Formula & System & Theory & Remark & Result \\
\hline
BHCl$_{2}$ adsorbed on the Mo (321) facet & - & r2SCAN+rVV10//rev-vdW-DF2 & the same calculation in rev-vdW-DF2 missed its lab check; some starts fell apart, so it may be short-lived & adsorption energy (negative if bound) -2.79 eV; formation energy (against HCl(g), BH3(g) and H2(g)) -4.56 eV \\
C$_{2}$H$_{4}$ on Ru(0001) with one hcp-hollow O per four surface Ru atoms in a (2×2) arrangement & coverage 0.99 per nm², intact & r2SCAN+rVV10 & not checked against measurements & adsorption energy (negative if bound) -1.33 eV \\
CO adsorbed on a free monolayer of WS2 & coverage 0.72 per nm², intact & rev-vdW-DF2//r2SCAN+rVV10 & not checked against measurements & adsorption energy (negative if bound) -0.10 eV \\
TaCl$_{5}$/C54-TiSi$_{2}$(001) adsorption system with a bare substrate & coverage 0.64 per nm², intact & optB88-vdW & not checked against measurements; the thin slab distorts; the surface is metastable, as it has a lower form; at best metastable, as a reacted form is lower in r2SCAN+rVV10 & adsorption energy (negative if bound) -4.85 eV \\
MeOH adsorbed on amorphous Si3N4 with 4.3 NH2 and 4.3 NH per nm² & coverage 0.86 per nm², intact & ωB97M-V//r2SCAN+rVV10 & not checked against measurements; one small patch, and a learned potential made the glass; the surface is metastable, as it has a lower form & adsorption energy (negative if bound) -0.76 eV \\
Zr(NMe2)4 adsorbed on chlorinated monoclinic HfO2(-111), with 2.3 terminal Cl and 6.9 bridging Cl per nm² & coverage 0.76 per nm², intact & r2SCAN+rVV10 & not checked against measurements & adsorption energy (negative if bound) -0.76 eV \\
SiMe4 adsorbed on α-quartz SiO2(0001) with 9.7 geminal silanols per nm² & coverage 0.70 per nm², intact & RPBE-D3//r2SCAN+rVV10 & the same calculation in r2SCAN+rVV10 missed its lab check & adsorption energy (negative if bound) -0.32 eV \\
SiBr$_{4}$ on NH-terminated TiN(111), with 1 ML NH in the next-layer N sites & coverage 1.08 per nm², intact & r2SCAN+rVV10 & not checked against measurements; an idealized termination & adsorption energy (negative if bound) -0.49 eV \\
HfCl$_{4}$ on InP(100) (2×2) with P dimers each bearing a single H & coverage 0.72 per nm², intact & rev-vdW-DF2//r2SCAN+rVV10 & not checked against measurements & adsorption energy (negative if bound) -1.05 eV \\
Hf(NEtMe)4 adsorbed on amorphous Al2O3 with 7.2 F per nm² & coverage 0.45 per nm², intact & HSE06-D3//r2SCAN+rVV10 & not checked against measurements; one small patch, and a learned potential made the glass; the surface is metastable, as it has a lower form; a bond of the surface opens & adsorption energy (negative if bound) -2.78 eV \\
adsorbed C$_{2}$H$_{6}$ on Co/Si-terminated CoSi$_{2}$(110) & - & r2SCAN+rVV10//rev-vdW-DF2 & the same calculation in rev-vdW-DF2 missed its lab check & adsorption energy (negative if bound) -0.31 eV; formation energy (against CH4(g) and H2(g)) 0.50 eV \\
MeOH adsorbed on bare bixbyite Y2O3(111) & coverage 0.52 per nm², intact & RPBE-D3//r2SCAN+rVV10 & at best metastable, as a reacted form is lower in r2SCAN+rVV10 & adsorption energy (negative if bound) -0.90 eV \\
EtSH adsorbed on Si(111), with one CH3 on each top Si atom & coverage 0.87 per nm², intact & RPBE-D3//r2SCAN+rVV10 & not checked against measurements & adsorption energy (negative if bound) -0.26 eV \\
CH3OH adsorbed on Sc/Si-terminated ScSi(010) (axes c < a < b) & - & RPBE//rev-vdW-DF2 & the same calculation in rev-vdW-DF2 missed its lab check; the program warned about an electronic state & adsorption energy (negative if bound) -0.49 eV; formation energy (against CH4(g), H2O(g) and H2(g)) 0.80 eV \\
adsorbed NO on clean anatase-TiO$_{2}$(101) & coverage 0.86 per nm², intact & RPBE-D3//r2SCAN+rVV10 & not checked against measurements & adsorption energy (negative if bound) -0.30 eV \\
atomic Cl adsorbed on AlN(10-10), with one F on each top Al and one H on each top N & coverage 1.08 per nm² & rev-vdW-DF2//r2SCAN+rVV10 & not checked against measurements & adsorption energy (negative if bound) -0.32 eV; adsorption energy (against half a free Cl2 molecule) 1.10 eV \\
BCl3 adsorbed on bare Ti(0001) & coverage 0.84 per nm², intact & vdW-DF2 & the same calculation in r2SCAN+rVV10 missed its lab check; at best metastable, as a reacted form is lower in r2SCAN+rVV10 & adsorption energy (negative if bound) -2.08 eV \\
C$_{2}$H$_{6}$ on OH-terminated 4H-SiC(0001), all top-layer Si dangling bonds capped by OH & coverage 1.02 per nm², intact & HSE06-D3//r2SCAN+rVV10 & not checked against measurements; an idealized termination & adsorption energy (negative if bound) -0.21 eV \\
PF$_{3}$ adsorbed on the Ir (111) facet & - & r2SCAN+rVV10//rev-vdW-DF2 & the same calculation in rev-vdW-DF2 missed its lab check & adsorption energy (negative if bound) -2.50 eV; formation energy (against HF(g), PH3(g) and H2(g)) -3.89 eV \\
BCl3 adsorbed on fluorinated bixbyite In2O3(111), with 3.4 bridging F per nm² & coverage 0.56 per nm², intact & r2SCAN+rVV10 & not checked against measurements & adsorption energy (negative if bound) -2.27 eV \\
HF on clean Si$_{0.5}$Ge$_{0.5}$(100)-p(2×2) with buckled dimers & coverage 0.82 per nm², intact & rev-vdW-DF2//r2SCAN+rVV10 & the same calculation in r2SCAN+rVV10 missed its lab check; one random arrangement of the alloy & adsorption energy (negative if bound) -0.27 eV \\
HCl adsorbate on hydroxylated hexagonal wurtzite ZnO(10-10) with surface densities of 3.0 nm⁻² terminal OH, 3.0 nm⁻² bridging OH and 3.0 nm⁻² H$_{2}$O & coverage 0.75 per nm², intact & RPBE-D3//r2SCAN+rVV10 & not checked against measurements; at best metastable, as a reacted form is lower in r2SCAN+rVV10 & adsorption energy (negative if bound) -0.45 eV \\
pyridine adsorbed on hydroxylated hexagonal La2O3(0001), with 10.0 OH per nm² & coverage 0.83 per nm², intact & RPBE-D3//r2SCAN+rVV10 & not checked against measurements; one of several forms of this termination; the surface is metastable, as it has a lower form & adsorption energy (negative if bound) -0.60 eV \\
adsorbed SiF$_{2}$I$_{2}$ on Co/Si-terminated CoSi(100) & - & rev-vdW-DF2 & this method missed its lab check & adsorption energy (negative if bound) -1.26 eV; formation energy (against HF(g), SiH4(g), HI(g) and H2(g)) -5.02 eV \\